Calculated properties

crystal; space group; system; functional; remark; result
zinc blende Ge0.5Si0.5; F-43m; cadmium dopant on a silicon site; DFT (r2SCAN); -; "QTAIM charge of the Cd atom with the defect in the -1 charge state 0.13 e; QTAIM charge of the Cd atom with the defect in the -2 charge state 0.11 e"
SiH3 adlayer on the Si-terminated MoSi2(112) surface (tetragonal phase); -; 1.24 nm² cell; RPBE//rev-vdW-DF2; not checked against measurements; "ΔEf per adsorbate at 7.3 nm^-2 vs. SiH4(g) and H2(g), mean 0.12 eV; ΔEf per adsorbate at 9.7 nm^-2 vs. SiH4(g) and H2(g), mean 0.44 eV"
adsorbate-free Si0.75Ge0.25(001)-(2×1) with its in-plane lattice constrained to that of Si (−1.0%); -; reaction GeH4(g) → GeH3* + H* (dissociative adsorption) at the two atoms of one dimer (bare Ge and bare Ge), 2.36 nm² cell; transition-state theory on HSE06-D3(BJ)//r2SCAN+rVV10; "r2SCAN+rVV10 missed its lab check on barriers; one random arrangement of the alloy"; "log10 r (r in s⁻¹ per free site), from the gas phase at 1 Torr and 400 °C 1.3; log10 r (r in s⁻¹ per free site), from the gas phase at 1 Torr and 600 °C 1.8; log10 r (r in s⁻¹ per free site), from the gas phase at 1 Torr and 800 °C 2.1; log10 r (r in s⁻¹ per free site), from the gas phase at 1 Torr and 1000 °C 2.4; base-10 logarithm of the rate constant (s⁻¹) at 400 °C, with the adsorbed state as the initial state 7.1; base-10 logarithm of the rate constant (s⁻¹) at 600 °C, with the adsorbed state as the initial state 8.3"
W solute atom in the Σ9 (114)/[1-10] symmetric tilt GB of face-centred cubic Rh; -; substituting on the most compressed Rh site, one solute atom per 1.23 nm²; DFT (r2SCAN); this method missed its lab check; energy change on moving the solute from a substitutional site in bulk Rh to the segregation site 0.22 eV